When In_Al point defect close to the interface of amorphous Al2O3 on amorphous InGa3Zn2O8 (0.0 Å from interface 2 in a-InGa3Zn2O8, coordinated by 4 O) is calculated with HISS (remark: one site in one model; involves a charge at which the stack's own anions bond to each other; not converged with the cell's size; the same calculation in HSE06 missed its lab check), the E_t − E_v (+2/0), a-InGa3Zn2O8 is 1.59 eV.